First-principles data

- rhombohedral Ag2 Al1 Cu2(11-20) surface (R3m, rhombohedral), film thickness 8.4 Å: EAM (force field) surface energy γ 1.24 J m-2
- monoclinic As5 Ga3 In3 P1 (Cm, monoclinic): MACE-MPA-0 (machine-learned potential) average volume per atom 26.3 Å3/atom
- AlB2-type YB2 (P6/mmm): DFT (PBEsol) electronic density of states near the Fermi level (within about 0.4 eV) 0.343 states/eV per atom
- half-Heusler MnNiAs: SevenNet-0 (machine-learned potential) (remark: without LO-TO splitting) top zone-centre optical mode 230 cm⁻¹